DFT results

Crystal & Case & Method & Remark & Core-level Hf 4f7/2 binding energy (from the vacuum level of the adsorbate-free surface, calibrated to one measured line) [eV] \\
\hline
am-HfO₂ with a surface OH concentration of 6.7 per nm² & surface Hf atom (bonded to 6 O, and to N of the adsorbate; 3.0 Å below the adsorbate-free surface's top heavy atom) beside reacted Sn(NMe2)4 (turned into C8H25N4Sn (with H from the slab, on Hf and O)), at a coverage of 0.84/nm² & HSE06 ΔSCF on r2SCAN+rVV10 geometries & its lab check passed, but had no case like this; one small patch, and a learned potential made the glass; its calibration, in a metal, may not carry over; other products may be lower; less sure for a transition metal in a compound & 20.95 \\